compound	case	functional	remark	result
NH2-terminated α-cristobalite SiO2(101) at 4.9 NH2 nm⁻²	etch step (*O)SiF3 + H2O(g) → *OH + SiF3(OH)(g) (H2O breaking the last Si-O back bond; once the site has reacted with 2 HF), 1.63 nm² cell	r²SCAN+rVV10	the surface is metastable, as it has a lower form	Si-O distance at the transition state (a bond that the reaction forms) 1.71 Å; O-H distance at the transition state (a bond that the reaction forms) 1.25 Å; oxygen–hydrogen separation in the transition state for the bond that breaks 1.19 angstrom; silicon–oxygen separation in the transition state for the bond that breaks 1.91 angstrom; lower bound on the imaginary frequency of the transition state 1074 cm⁻¹
HfO2(-111) (monoclinic, hydroxylated, terminal OH 2.3/nm², bridging OH 2.3/nm²)	band of the Mo-O stretch of O bonded to two Hf and Mo (mixed with the symmetric Hf-O stretch of O bonded to two Hf and Mo; one mode per cell) at the reacting site before the step O-MoF5* + H2O → O-MoF4(OH)* + HF (earlier: MoF6 binds at O-H and loses F as HF), 1.3 nm² cell	DFT (PBEsol)	such values missed their lab check in r2SCAN+rVV10; other bonds also changed, which the equation doesn't show	harmonic normal-mode frequency 692 cm⁻¹